Calculated properties

compound, symmetry, system, theory, remark, result
"SiH(NMe2)3 adsorbed on bare CoSi2(111), ending in a Si-Co-Si trilayer", -, associative (non-dissociative) adsorption at 0.91 nm⁻², r2SCAN+rVV10, "at best metastable, as a reacted form is lower in r2SCAN+rVV10", net Bader charge of the adsorbate -0.10 e; adsorption-induced work function change -2.48 eV
"Cu2O(100) surface bearing 5.6 bridging OH groups per nm², representing the native oxide of copper", -, "methoxo(methyl)bis(methylcyclopentadienyl)hafnium adsorbed, supercell area of 1.43 nm²", r2SCAN+rVV10, -, minimum O(molecule)–H(surface) distance 2.03 Å; Q_Bader(adsorbate) 0.01 e
tetragonal BaTiO3, P4mm, Na on Ti's site, DD-RSH-CAM, the perfect host is probably unstable at 0 K; this charge state isn't settled, "d_min(Na–O), q = 0 2.06 Å; Δr(Na) from the lattice site, q = 0 0.46 Å; d_min(Na–O), q = -3 2.21 Å; Δr(Na) from the lattice site, q = -3 0.10 Å"
gas-phase dissociative electron attachment e⁻ + SnH3(iPr) → SnH3 + iPr⁻, -, -, CCSD(T)//ωB97X-D3(BJ), not checked against measurements, thermodynamic threshold (T = 0 K) 2.87 eV
"fluorinated rutile TiO2(110), with 5.2 terminal F and 5.2 bridging F per nm²", -, surface O atom (bonded to 3 Ti; 1.9 Å below the surface's top heavy atom; one of 12 alike), r2SCAN ΔSCF on r2SCAN+rVV10 geometries, "its lab check passed, but had no case like this; one of several forms of this termination; the surface is metastable, as it has a lower form", "O 1s BE (vs. E_vac, one-point calibration to experiment) 537.47 eV; EB(O 1s) − EB(substrate O 1s) 0.38 eV; O 1s core-level shift excluding final-state screening, relative to the same line of the substrate 0.13 eV; final-state component of the O 1s CLS (referenced to the substrate line) 0.25 eV"
wurtzite BeO, No. 186, "As_O, q = -1", HSE, -, smallest eigenvalue of the on-site force-constant matrix of As 29.8 eV/Å²; As self-force constant in the principal direction of intermediate stiffness 29.8 eV/Å²; largest eigenvalue of the on-site force-constant matrix of As 29.9 eV/Å²
MoO(C6H6)(a) → Mo(C6H6)(a) + O(a) on the Mo(111) facet, -, -, rev-vdW-DF2, this method puts whole depositions too far uphill, "surface reaction energy ΔE, each adsorbate in its own cell 0.03 eV"
an isolated pair of neutral Pd and In atoms, -, "lowest electronic state found, head-on collision, by centre-of-mass energy", scalar-relativistic PBE0, not checked against measurements, internuclear separation at closest approach for E = 1000 eV 0.708 Å; internuclear separation at closest approach for E = 3000 eV 0.512 Å
the gas-phase dissociative ionization e⁻ + SiMeEt → SiMe⁺ + C2H5 + 2 e⁻, -, -, PBE0-D3(BJ)//ωB97X-D3(BJ), not checked against measurements, thermodynamic threshold (T = 0 K) 9.96 eV
amorphous Ga-Zn oxide (Ga:Zn = 1:2), -, "Zn atom (bonded to 4 O at 1.94 to 1.98 Å), defect-free, quenched sample 2", LAK on r2SCAN geometries, such values missed their lab check; a learned potential made the glass, QCC C_Q for Zn-67 -22.2 MHz
tetragonal-phase (P4mm) BaTiO3(001) with SrO-terminated SrRuO3(001) top and bottom contacts shorted together, -, "9 cation planes thick, ending in TiO2, cubic perovskite SrRuO3 strained to fit the film, abrupt single-domain model, polarity named as it started, at the interface that the polarization points away from", r2SCAN+rVV10, not checked against measurements; the film lost most of its polarization as it relaxed, "density of atomic contacts across the interface between film-side Ti and electrode-side O 6.4 per nm²; shortest contact distance between film Ti and electrode O atoms 1.91 Å; average Ti–O contact length (Ti in the film, O in the electrode) 1.91 Å; density of atomic contacts across the interface between film-side O and electrode-side Sr 25.4 per nm²; shortest contact distance between film O and electrode Sr atoms 2.73 Å; average O–Sr contact length (O in the film, Sr in the electrode) 2.73 Å"
bare Cu(111), -, "inhibitor layer of butylphosphonic acid (bound by BuPO3H2 → PC4H10O3* + ½ H2), 1.48 nm² cell", r2SCAN+rVV10, this method missed its lab check on layers' densities and losses, "differential adsorption reaction energy per molecule, 0 → 0.7 molecules/nm² (negative = exothermic) -1.50 eV; differential adsorption reaction energy per molecule, 0.7 → 1.3 molecules/nm² (negative = exothermic) -1.90 eV; differential adsorption reaction energy per molecule, 1.3 → 2 molecules/nm² (negative = exothermic) -2.32 eV; differential adsorption reaction energy per molecule, 2 → 2.7 molecules/nm² (negative = exothermic) -1.86 eV; differential adsorption reaction energy per molecule, 2.7 → 3.4 molecules/nm² (negative = exothermic) -1.74 eV; differential adsorption reaction energy per molecule, 3.4 → 4 molecules/nm² (negative = exothermic) -1.80 eV"
HN(CH3)2 adsorbate on the Al/Ir-terminated IrAl(110) facet, -, -, detailed balance with unit sticking on optB88-vdW//rev-vdW-DF2, the same calculation in rev-vdW-DF2 missed its lab check on binding energies, log10 of the thermal desorption rate constant k_des in s⁻¹ at 200 °C 4.4; log10 of the thermal desorption rate constant k_des in s⁻¹ at 300 °C 6.5; log10 of the thermal desorption rate constant k_des in s⁻¹ at 400 °C 7.9
"InGaZnO4 (amorphous, low density, 5.24 g/cm³)", -, "O atom (bonded to 2 In, 1 Ga and 1 Zn; 2.93 Å from the defect) at interstitial H (charge -1; as H on metal; nearest metals Ga at 1.6 Å, Zn at 1.8 Å, Ga at 3.0 Å, Zn at 3.2 Å and Ga at 3.3 Å)", LAK on r2SCAN geometries, such values missed their lab check; a learned potential made the glass; usually not the lowest form at this charge, ¹⁷O quadrupole coupling C_Q (eQV_zz/h) -3.00 MHz
single-layer SnS sheet with the SnS-type lattice, -, "under +4% biaxial strain, relaxed from a polar initial structure", DFT-LDA, not checked against measurements, "2D stress in the armchair direction (tensile positive) 1.58 N/m; stress along the zig-zag direction (2D, positive for tension) 2.31 N/m"
cubic In2O3, -, "Se_O, defect charge q = 0, n_def = 1 × 10^20 cm^-3, T = 300 K, RTA solution", PBEsol (partly with r2SCAN force constants) + T-matrix and Boltzmann transport, the same calculation in r2SCAN missed its lab check, frequency up to which the spectral thermal conductivity integrates to 50% of κ_lat 1.2 THz; phonon mean free path (MFP) at which cumulative κ reaches 50% of the total 180 nm